Simulation summary

* Pd<sub>2</sub>Zr (space group I4/mmm, #139): r²SCAN enthalpy of formation -0.79 eV atom⁻¹
* (11-1) Au<sub>4</sub>HfSc surface (space group C2/m, #12): PBEsol surface formation energy 1.75 J/m^2
* Sc<sub>6</sub>C<sub>2</sub>O<sub>2</sub>N (space group C2/m, #12): r²SCAN bulk modulus B 151 GPa
* (10-12) Zr<sub>5</sub>Ge<sub>3</sub> surface (space group P6<sub>3</sub>/mcm, #193): r²SCAN vacuum work function 3.82 eV
* (010) AlNaK<sub>4</sub>P<sub>2</sub> surface (space group Ibam, #72): r²SCAN vacuum work function 2.53 eV
* ordered W<sub>0.75</sub>Mo<sub>0.25</sub>Os (space group Pmm2, #25): r²SCAN net magnetic moment μ 0.00 μB/atom
* scandium(III) hydride (ScH<sub>3</sub>) (space group R-3c, #167): r²SCAN mass per unit volume 1.74 g/cc, energy above the convex hull of competing phases 347 meV/atom, atomization energy per atom 3.01 eV atom⁻¹
* HgGa2Si2Se2 (space group R-3m): r²SCAN+rVV10 net magnetic moment μ 0.00 μB/atom
* AcNaS<sub>2</sub> (space group R-3m, #166): r²SCAN+rVV10 net magnetic moment μ 0.00 μB/atom
* lithium metatantalate (LiTaO<sub>3</sub>) (space group C2/m, #12): r²SCAN calculated energy gap 4.53 eV; vs measured: LiTaO3 (R3c): band gap 4.7 eV
* Be2SiO4 (space group I-42d), temperature: 300, grain: 20: Boltzmann equation in PET-MAD, on a structure that the potential relaxed and DFT didn't direction-averaged lattice thermal conductivity at room temperature from the phonon BTE with a machine-learning interatomic potential 89.91 W/(m·K), highest principal lattice thermal conductivity at room temperature from the Peierls–Boltzmann equation with a machine-learned force field 90.40 W/(m·K), LTC in the most thermally resistive direction at room temperature from the phonon Boltzmann equation with MLIP force constants 88.92 W/(m·K), lattice thermal conductivity anisotropy ratio κ<sub>max</sub>/κ<sub>min</sub> at room temperature (BTE, machine-learned potential) 1.02, isotopically pure mean κ<sub>L</sub> at room temperature (MLIP, BTE) 91.14 W/(m·K), average fractional linewidth Γ/ω at room temperature from the phonon BTE with an ML potential 0.29 %
* (01-18) W<sub>4</sub>V surface (space group R-3m, #166): r²SCAN surface formation energy 3.72 J/m^2
* Y<sub>4</sub>Ba<sub>3</sub>O<sub>9</sub> (space group P6<sub>3</sub>22, #182): r²SCAN shear modulus G 46 GPa, elastic modulus 121 GPa
* YAl2(BO3)2(OH)3 (space group P3): HSE06 with spin-orbit coupling calculated energy gap 7.39 eV
* ThGe<sub>4</sub>S<sub>6</sub> (space group P-1, #2): HSE06 calculated direct gap E<sub>g</sub>^dir 2.23 eV
* WTa<sub>2</sub>Mg<sub>4</sub>O<sub>12</sub> (space group R-3, #148): r²SCAN enthalpy of formation -2.93 eV atom⁻¹